Calculated properties

BaMg3GeBiI (P-3m1)
functional: r²SCAN+rVV10
vacuum level difference across the freestanding monolayer: 0.00 eV